Simulation summary

1. TiSeTe, 2D sheet: HSE06 hybrid DFT (remark: doubtful) EA 4.87 eV
2. ScLaCrGa6 [F-43m]: DFT (PBE) density 6.288 g/cm^3, mean NN distance 2.635 Å, unit-cell edge length a 8.841 Å, ⟨d_NN⟩ (Sc site, 12-fold coordination) 3.138 Å
3. YSc3InN5 [Imm2], under 5 GPa pressure: DFT (PBEsol) calculated E_g (direct) 0.754 eV
4. YScGaN3 [P3m1], ε = +2% along [11-20], all other strain components zero: HSE06 hybrid DFT calculated E_g (direct) 2.940 eV